Compound; System; Functional; Result
vacancy-compensated Sb-doped Hf0.5Zr0.5O2 (monoclinic, P21/c) with 18.8% Sb on cation sites and 4.69% vacancies on O sites; stress-free, Hf13Zr13Sb6O61 SQS supercell, one configuration; r2SCAN+rVV10; "mean Born charge of antimony 4.12 e; mean Born charge of hafnium 5.24 e; mean Born charge of zirconium 5.39 e; mean Born charge of oxygen -2.67 e"
monoclinic (P21/c) ZrO2 with Sb on 12.5% of the cation sites and compensating vacancies on 3.12% of the O sites; stress-free, one quasi-random Zr28Sb4O62 cell; r2SCAN+rVV10; "mean Born charge of antimony 4.24 e; mean Born charge of zirconium 5.37 e; mean Born charge of oxygen -2.70 e"